{"compound": "cubic HfN₂", "space_group": "Pa-3", "method": "a learned potential, harmonic, on a structure that the potential relaxed and DFT didn't", "lowest zone-center optical phonon frequency (MLIP, imaginary shown as negative) [cm^-1]": -62, "ω_max(Γ) (MLIP, no LO-TO splitting) [cm^-1]": 807, "MLIP-predicted frequency of the softest cell-doubling mode (negative for an unstable mode) [cm^-1]": -72, "largest imaginary phonon frequency from a machine-learning potential (given as negative, 0 if none) [cm^-1]": -72, "maximum phonon frequency (machine-learning potential) [cm^-1]": 807}
{"compound": "triclinic TiSnF₆", "space_group": "P1", "method": "a learned potential, harmonic, on a structure that the potential relaxed and DFT didn't", "lowest zone-center optical phonon frequency (MLIP, imaginary shown as negative) [cm^-1]": 28, "ω_max(Γ) (MLIP, no LO-TO splitting) [cm^-1]": 722, "MLIP-predicted frequency of the softest cell-doubling mode (negative for an unstable mode) [cm^-1]": 19, "maximum phonon frequency (machine-learning potential) [cm^-1]": 750, "MLIP-predicted mean phonon wavenumber [cm^-1]": 273, "upper-to-lower edge frequency ratio of the lowest phonon band gap (machine-learning potential, 1 if no gap)": 1.07}
{"compound": "trigonal Mg₃B₄O", "space_group": "P-3m1", "method": "a learned potential, harmonic, on a structure that the potential relaxed and DFT didn't", "lowest zone-center optical phonon frequency (MLIP, imaginary shown as negative) [cm^-1]": -131, "ω_max(Γ) (MLIP, no LO-TO splitting) [cm^-1]": 725, "MLIP-predicted frequency of the softest cell-doubling mode (negative for an unstable mode) [cm^-1]": -128, "largest imaginary phonon frequency from a machine-learning potential (given as negative, 0 if none) [cm^-1]": -131, "maximum phonon frequency (machine-learning potential) [cm^-1]": 910}
{"compound": "cubic TlBa₂PbO₆", "space_group": "Fm-3m", "method": "a learned potential, harmonic, on a structure that the potential relaxed and DFT didn't", "lowest zone-center optical phonon frequency (MLIP, imaginary shown as negative) [cm^-1]": -116, "ω_max(Γ) (MLIP, no LO-TO splitting) [cm^-1]": 674, "MLIP-predicted frequency of the softest cell-doubling mode (negative for an unstable mode) [cm^-1]": -91, "largest imaginary phonon frequency from a machine-learning potential (given as negative, 0 if none) [cm^-1]": -116, "maximum phonon frequency (machine-learning potential) [cm^-1]": 674}